## adsorbed C6H6 on Rh(100)
optB88-vdW//rev-vdW-DF2 results
remark: the same calculation in rev-vdW-DF2 missed its lab check on binding energies
harmonic free energy of adsorption at 10 Pa and 200 °C: -1.53 eV
harmonic free energy of adsorption at 10 Pa and 300 °C: -1.27 eV
harmonic free energy of adsorption at 10 Pa and 400 °C: -1.02 eV

## AlH2Cl adsorbed on Al/Cu-terminated θ-CuAl2(101)
rev-vdW-DF2 results
remark: this method missed its lab check on binding energies
harmonic free energy of adsorption at 10 Pa and 200 °C: -0.24 eV
harmonic free energy of adsorption at 10 Pa and 300 °C: 0.01 eV
harmonic free energy of adsorption at 10 Pa and 400 °C: 0.26 eV

## HfF4/HfSi(210) (Si termination, lattice parameters b < c < a)
optB88-vdW//rev-vdW-DF2 results
remark: the same calculation in rev-vdW-DF2 missed its lab check on binding energies
harmonic free energy of adsorption at 10 Pa and 200 °C: -1.00 eV
harmonic free energy of adsorption at 10 Pa and 300 °C: -0.73 eV
harmonic free energy of adsorption at 10 Pa and 400 °C: -0.46 eV

## SiCl3I(ads) on Mo5Si3(110) with Si termination
r2SCAN+rVV10//rev-vdW-DF2 results
remark: the same calculation in rev-vdW-DF2 missed its lab check on binding energies
harmonic free energy of adsorption at 10 Pa and 200 °C: 0.62 eV
harmonic free energy of adsorption at 10 Pa and 300 °C: 0.87 eV
harmonic free energy of adsorption at 10 Pa and 400 °C: 1.11 eV

## AlCl adsorbed on Al-terminated Ni2Al3(10-11)
rev-vdW-DF2 results
remark: this method missed its lab check on binding energies
harmonic free energy of adsorption at 10 Pa and 200 °C: -1.04 eV
harmonic free energy of adsorption at 10 Pa and 300 °C: -0.81 eV
harmonic free energy of adsorption at 10 Pa and 400 °C: -0.57 eV

## Al(dmap)(CH3)2 adsorbed on Al-terminated NiAl(100), dmap: 1-dimethylamino-2-propoxide
rev-vdW-DF2 results
remark: this method missed its lab check on binding energies; some starts fell apart, so it may be short-lived
harmonic free energy of adsorption at 10 Pa and 200 °C: -0.71 eV
harmonic free energy of adsorption at 10 Pa and 300 °C: -0.39 eV
harmonic free energy of adsorption at 10 Pa and 400 °C: -0.08 eV

## AlH3 on Al/Ru-terminated RuAl(110)
optB88-vdW//rev-vdW-DF2 results
remark: the same calculation in rev-vdW-DF2 missed its lab check on binding energies
harmonic free energy of adsorption at 10 Pa and 200 °C: -2.53 eV
harmonic free energy of adsorption at 10 Pa and 300 °C: -2.30 eV
harmonic free energy of adsorption at 10 Pa and 400 °C: -2.08 eV